crystal; case; functional; remark; ionization energy [eV]
SnPt2S2Te3Se; ultrathin sheet, +2.4% uniaxial strain along the shortest lattice vector; vdW-DF-cx; doubtful; 5.44
ordered In0.75Ga0.25S; ultrathin sheet, +0.5% in-plane biaxial strain; HSE03; doubtful; 6.81
WMoS2Se2; ultrathin sheet, +2.25% in-plane biaxial strain; HSE06@PBE; -; 5.69
ordered MoS1.5Se0.5; ultrathin sheet, -0.5% in-plane biaxial strain; HSE06@PBE; doubtful; 5.64
GaSe; sheet, +3% uniaxial strain in its plane, at right angles to a shortest lattice vector; r²SCAN+D3(BJ)-ATM; -; 5.99
InSbSeTe2; ultrathin sheet; LAK; -; 5.04
Zr4S4Te3Se; ultrathin sheet, constrained to the Sn4S4Te3Se lattice; DFT-LDA; -; 5.13
SnSe; ultrathin sheet; revPBE; -; 3.98
GeSb2Se4; ultrathin sheet; rev-vdW-DF2; doubtful; 5.97
CdI2; ultrathin sheet, +2% in-plane biaxial strain; DFT (r2SCAN); -; 6.83
GeTe; ultrathin sheet; HSE06@PBE; -; 4.35
WS2; sheet, -1% biaxial strain in its plane; hybrid DFT (HSE06); -; 6.16
GeSe; ultrathin sheet, +3% uniaxial strain along the shortest lattice vector, other dimensions fixed; revTPSS; -; 4.61
HgSbSeS2; ultrathin sheet; HSE06@PBE; -; 6.38
Sb4S3SeTe2; ultrathin sheet; SCAN; doubtful; 5.29
MoO3; ultrathin sheet, +2.4% in-plane biaxial strain; HSE06@PBE; -; 9.74
BN; sheet, +1.6% biaxial strain in its plane; hybrid DFT (HSE06); -; 6.62
ordered W0.5Mo0.5Te2; ultrathin sheet, +0.8% in-plane biaxial strain; DFT (PBE); -; 4.83
Sc2Sb2S3Te3; ultrathin sheet; DFT (PBE); -; 5.01
WTe2; ultrathin sheet; RPBE; -; 4.59
MoS2; ultrathin sheet, constrained to the MoSe2 lattice; DFT (PBE); -; 5.70
Sn2S3Se; sheet; DFT (PBEsol); doubtful; 6.41
Pb2Sn2I7Br; sheet, +1% biaxial strain in its plane; DFT (r2SCAN); doubtful; 6.34
Hf2TeSeS2; ultrathin sheet, +1% in-plane biaxial strain; DFT (PBEsol); -; 5.52
SnCdSe2; ultrathin sheet; vdW-DF-cx; doubtful; 5.56
Hf2Pt2Se3S5; ultrathin sheet, +0.75% in-plane biaxial strain; AM05; -; 5.68
ordered Hf0.5Ti0.5S3; ultrathin sheet, -2% in-plane biaxial strain; DFT (r2SCAN); doubtful; 5.81
In5GaTe6; ultrathin sheet; HSE06@PBE; -; 5.72
Sb2SSeTe; ultrathin sheet, +3% in-plane biaxial strain; PBE+D3(BJ); doubtful; 5.04
TlGaTe2; sheet; PBE+D3; doubtful; 5.28
BiAs5Se2Te7; ultrathin sheet; LAK; -; 5.02
Sb2STe2; sheet; PBE+D3; doubtful; 5.83